Formula; Space group; System; Functional; Remark; E_f [eV]
B1 Ga2 P3; Cc, No. 9; neutral native B interstitial, 36-atom supercell, elemental reference states; PET-OMat-S (machine-learned potential); -; 2.8
Hf1 O8 Ti2 Zr1; Cm, No. 8; neutral vacant O site (site 1 of 8), 36-atom supercell, elemental reference states; PBEsol; -; 5.4
Nb1 S4 W1; -; neutral vacant Nb site in a sheet, 36-atom supercell, elemental reference states; PBE; -; 6.9
alpha-LiIO3; -; neutral vacant Li site, 30-atom supercell, elemental reference states; PBE; -; 4.9
ordered AlP0.5As0.5; R3m, No. 160; neutral vacant Al site (next to 3 As and 1 P), +1% equibiaxial strain in (0001) ∥ cubic {111}, supercell size: 64 atoms, pure elemental reservoirs; SevenNet-0 (machine-learned potential); -; 2.6
TaWS2Se2; P3m1; neutral Ta-on-W antisite, 24-atom cell, from the pure elements; r2SCAN; doubtful: it includes the strain energy of another functional's geometry; -1.0
Sb2 Sr1 Zn2; P-3m1, No. 164; neutral vacant Sr site, 30-atom supercell, elemental reference states; WC; doubtful: it includes the strain energy of another functional's geometry; 3.5
Mo1 S2 Se2 V1; P3m1, No. 156; neutral interstitial H, 24-atom supercell, elemental reference states; PBE+D3(BJ); -; -0.1
PbCdSeTe; R3m; neutral Te-on-Se antisite, under -0.5% of biaxial strain in the (0001) plane, 28-atom cell, from the pure elements; PET-MAD-S 1.6 (machine-learned potential); -; 0.4
SrPd2Ge2; I4/mmm; neutral H interstitial, 25-atom cell, from the pure elements; LAK; doubtful: it includes the strain energy of another functional's geometry; 0.6
rhombohedral Sb; R-3m; neutral N interstitial, 32-atom cell, from the pure elements; PET-OMat-S (machine-learned potential); -; 2.2
rhombohedral perovskite LaAlO3; -; neutral La antisite on the Al site, 40-atom supercell, elemental reference states; LDA; doubtful: it includes the strain energy of another functional's geometry; 5.4
ordered In0.25Ga0.75N; P3m1, No. 156; neutral interstitial H, 32-atom supercell, elemental reference states; r2SCAN; -; 1.8
Hg2 S3 Zn1; P3m1, No. 156; neutral native Hg interstitial, 24-atom supercell, elemental reference states; PET-OMat-S (machine-learned potential); -; 2.1
Al1 As3 Ga2; P3m1, No. 156; neutral Ga antisite on the As site (next to 1 Al and 3 Ga), 54-atom supercell, elemental reference states; LDA; doubtful: it includes the strain energy of another functional's geometry; 2.1
ordered Ge0.25Si0.75O2; P2/m, No. 10; neutral Ge antisite on the Si site (site 2 of 2), 72-atom supercell, elemental reference states; MACE-MPA-0 (machine-learned potential); -; 3.0